Na$_{2}$HgO$_{2}$ (I4/mmm, No. 139) by DD-r²SCANH with spin-orbit coupling => bandgap difference (lowest direct − fundamental, DD-r2SCANH) 0.14 eV
ScAl(BO3)2 (R-3) by a fit to the RPA's screening (on r²SCAN's bands) => inverse screening radius 1.51 Å⁻¹
GeAs$_{2}$Te$_{4}$ (R$\bar{3}$m, No. 166) by derived from HSE06, and from the study of doping limits (r²SCAN+rVV10, against HSE06's band edges) => energy difference between the n-type and p-type doping limits 0.07 eV
Bi$_{3}$InS$_{6}$ (R3m, No. 160) by rev-vdW-DF2 => theoretical density 6.15 g/cm3, E$_{hull}$ (compound itself excluded from the hull) 27 meV atom⁻¹
Sc$_{8}$RuCu$_{2}$ (C2/m, No. 12) by r2SCAN => net spin moment 0.0 μB per atom
La$_{8}$CrV$_{7}$O$_{32}$ (P1, No. 1), (100) facet by r2SCAN => γ$_{surf}$ 0.6 J m-2
Ti$_{2}$InN (P6$_{3}$/mmc, No. 194), F$_\text{i}$ by r2SCAN => binding energy (BE) of one additional F atom 2.17 eV, excess volume of the cell with one added F atom over the pristine cell 12.6 Å³, Δμ$_{tot}$ of the cell upon incorporation of a single F atom 0.00 μB
Ag$_{4}$In (Pnma, No. 62) by r2SCAN => net spin moment 0.0 μB per atom
NaTa$_{3}$O$_{8}$ (C2/c, No. 15) by r2SCAN => self-trapped hole (STH) level above E$_{v}$ 2.04 eV, hole self-trapping energy 0.69 eV, O-site self-trapped hole (STH) level above the valence band edge 2.04 eV
HfZrO4 (P-1) by r2SCAN => atomic volume 12 Å^3/atom
Bi$_{2}$In$_{2}$Se$_{5}$ (P3m1, No. 156) by HSE06 => calculated energy gap 0.8 eV
Sr$_{10}$Bi$_{4}$O$_{3}$ (I4/mmm, No. 139) by r²SCAN+rVV10 => theoretical density 5.94 g/cm3, E$_{hull}$ (compound itself excluded from the hull) 78 meV atom⁻¹, E$_{coh}$ 3.96 eV per atom, density of states at the Fermi level 0.37 per eV per atom
HoNiBi (F-43m) by r2SCAN (remark: 4f moments left out) => net spin moment 0.0 μB per atom
Ni$_{2}$BiS (Pmma, No. 51), (001) facet, NSP calculation by r2SCAN => WF 4.2 eV
ordered In$_{0.5}$Ga$_{0.5}$O (Ima2, No. 46), (031) facet by r2SCAN (remark: perhaps lowered by a distortion) => γ$_{surf}$ 0.5 J m-2
MgPd$_{2}$Ag (I4/mmm, No. 139) by r2SCAN => net spin moment 0.0 μB per atom
potassium yttrium pyrophosphate (KYP$_{2}$O$_{7}$) (P2$_{1}$/m, No. 11) by r2SCAN => bulk elastic modulus 64 GPa
thallium indium disulfide-III by the study of doping limits (r²SCAN+rVV10, against HSE06's band edges) => n-type Fermi-level pinning position below the conduction band edge -0.52 eV, p-type pinning energy relative to the VBM -0.35 eV
Ruddlesden-Popper Sr$_{2}$MoO$_{4}$ by r2SCAN => shear modulus μ 76 GPa, Young's modulus 193 GPa
Sb$_{4}$S$_{3}$ (R$\bar{3}$m, No. 166), (11$\bar{2}$3) facet by r²SCAN+D4 => WF 4.2 eV
Zr4CN3 (R-3m), interstitial B by r2SCAN => Δμ$_{tot}$ of the cell upon incorporation of a single B atom 0.00 μB
KAu$_{31}$S$_{16}$ (R$\bar{3}$m, No. 166), (0001) facet by r2SCAN => γ$_{surf}$ 0.5 J m-2
Nowotny–Juza LiMgAs by the study of doping limits (r²SCAN, against HSE06's band edges) => p-type pinning energy relative to the VBM 0.16 eV, n-type Fermi-level pinning position below the conduction band edge -0.08 eV
Ti4ZnN2 (P63/mmc), neutral N vacancy, N-rich by r2SCAN => formation energy 4.6 eV